Computed values

Formula, Space group, Case, Method, Remark, Result
Lu2VBiO8, I-4, -, HSE, -, crystallographic density Dx 8.409 g cm⁻³; nearest-neighbor distance averaged over all atoms 1.921 Å; lattice constant a 5.139 Å; length of lattice vector c 11.04 Å; average distance between V and its 4 nearest neighbours 1.722 Å; average distance between Bi and its 4 nearest neighbours 1.989 Å
AuAl, I4/mcm, "(101) surface, 10.5 Å film", HSE03+SOC, -, WF 4.1 eV
CoI3, C2/m, -, r2SCAN+rVV10, doubtful, electron effective mass 1.24 m_e
(11-20) AgAl7 surface, R-3m, 4.3 Å thick layer, GGA-PBEsol, -, theoretical band gap 0.0 eV
(11-20) V4SnC2Se surface, P-6m2, 4.6 Å thick layer, HISS, -, density of states within about 0.2 eV of the Fermi energy 0.306 states/eV per atom
(100) Mn2GaGe surface, I4mm, 5.4 Å thick layer, GGA-PBEsol, doubtful, net magnetic moment μ 0.5 μB per atom
(11-20) Ra2AsI surface, R-3m, 4.9 Å thick layer, HSE, -, theoretical min. direct gap 1.529 eV
Ti2Nb2CN3, P4/mmm, -, r2SCAN+D3(BJ), -, density of states within about 0.2 eV of the Fermi energy 0.410 states/eV per atom
alamosite (PbSiO3), -, "O_i^× defect, 60 atoms per supercell", r²SCAN, -, max. displacement of host atoms 0.307 Å
Mg3AgCu2, P4/mmm, "C_i^× defect, 24 atoms per supercell", r²SCAN, -, density of states within about 0.4 eV of the Fermi energy 0.281 states/eV per atom
MgZn4Se4S, C2, -, HSE, -, lattice constant a 5.675 Å; b lattice parameter 28.57 Å; length of lattice vector c 4.014 Å; crystallographic density Dx 4.572 g cm⁻³; nearest-neighbor distance averaged over all atoms 2.448 Å; average distance between S and its 4 nearest neighbours 2.383 Å
Ti2Ni2Sn, P42/mnm, -, r²SCAN, -, lattice constant a 6.766 Å; length of lattice vector c 6.413 Å; crystallographic density Dx 7.507 g cm⁻³; nearest-neighbor distance averaged over all atoms 2.524 Å; minimum nearest-neighbour distance 2.445 Å
TaTe5, Cmcm, "2D sheet, 2-layer slab", rVV10, -, cleavage energy Ecl 0.4 J m-2
KSnFI2, P21/m, "sheet, 2 layers", TM, -, valence band maximum below the vacuum level 5.6 eV
LaIrCoSi2, I-4m2, "neutral Si vacancy, 25-atom cell, from the pure elements", SevenNet-0 (machine-learned potential), -, energy of formation 2.6 eV
VRuCoNi, Pmmm, "Co_Ru^× defect, 32 atoms per supercell", GGA-PBEsol, -, density of states within about 0.4 eV of the Fermi energy 0.952 states/eV per atom; spin polarisation in the vicinity of the Fermi level -5.86 %; cell spin magnetic moment 5.581 μ_B; largest atomic spin magnetic moment 0.761 μ_B